bromellite (BeO), silver hopping between interstitial positions, path: the lowest for long-range travel within one plane, charge 0 by r²SCAN (remark: not checked against measurements) => diffusion energy barrier 1.60 eV
β-Si₃N₄(10-10) bearing 4.5 NH₂ and 4.5 NH per nm², following the adsorption of 1.5 HCl per nm², reaction HCl(g) → HCl(surface, split or whole), 1.32 nm² slab cell by RPBE//r²SCAN+rVV10 (remark: not checked against measurements) => mean energy of reaction for building up this coverage from zero -0.91 eV, mean reaction energy between 0.8 nm⁻² and this coverage -0.82 eV
adsorbate-free β-Ga₂O₃(010), Cl atom (in Cl3Hf; bonded to Hf, and to Ga of the surface; one of 2 alike) of reacted HfCl4 (split into Cl3Hf (on Ga and O) and Cl (on Ga)), adsorbed at an areal density of 0.73/nm² by HSE06 ΔSCF on r²SCAN+rVV10 geometries (remark: its lab check passed, but had no case like this; the surface is metastable, as it has a lower form; other products may be lower) => EB(Cl 2p3/2) (adsorbate-free surface E_vac = 0, calibrated to one experimental line) 204.71 eV
m-ZrO₂, titanium–germanium defect pair (Ti_Zr–Ge_Zr), charge 0, atom: Ti with 6 O at 1.84 to 2.31 Å, part of the defect by r²SCAN ΔSCF (remark: such values missed their lab check, which had only other elements) => Ti 2p core-level shift with respect to Ti_Zr in the 0 charge state -0.13 eV, initial-state term of ΔEB(Ti 2p) (reference: Ti on the Zr site, defect charge 0) -0.20 eV, core-hole screening contribution to the Ti 2p binding-energy shift with respect to substitutional Ti_Zr with charge 0 0.07 eV
N-doped tetragonal (P42/nmc) ZrO₂ with N on 3.12% of anion sites and charge-compensating O vacancies on 1.56% of O sites, lattice-matched to the (111) plane of the polar phase at 0% biaxial strain, in its own lowest-energy orientation, Zr₃₂O₆₁N₂ supercell by r²SCAN (remark: the same calculation in r2SCAN+rVV10 missed its lab check) => ΔE relative to the polar Pca2_1 film 16.5 meV per formula unit
C in No. 227, substitutional zinc impurity, charge +1, spin 3/2, about Td symmetry, nucleus: C with 4 C at 1.54 to 1.55 Å, 2.54 Å from the atom with the most spin, mean of 12 alike by DD-PBE0 on HSE06 geometries => carbon-13 contact hyperfine coupling 1.69 MHz, b(¹³C) (where A∥ = a + 2b) -0.35 MHz, N↑ − N↓ in the atom's Voronoi cell 0.011 electrons
MgZnO2 (Pmc21) with Al on 6.25% of the Mg sites (1.3×10²¹ cm⁻³), ordered alloy, periodic array of neutral dopants, at the undoped r2SCAN lattice, no spin-orbit coupling by r²SCAN (remark: the same calculation in HSE06 missed its lab check) => Drude optical mass parallel to a for the undoped host bands rigidly filled with the same number of conduction electrons 0.496 mₑ, rigid-band electron optical mass along [010] of the dopant-free host at the same carrier concentration 0.516 mₑ, rigid-band optical mass m*_opt along c of the undoped crystal at matched electron density 0.505 mₑ
S-covered Ir(100) at a coverage of 13.6 S atoms/nm², starting from the clean surface, 1.18 nm² slab cell by RPBE//r²SCAN+rVV10 (remark: a rebuilt layer, which a real surface needn't reach; r2SCAN+rVV10 missed its lab check on level shifts) => work function Φ 5.03 eV, shift in work function (ΔΦ) caused by the surface modification -0.37 eV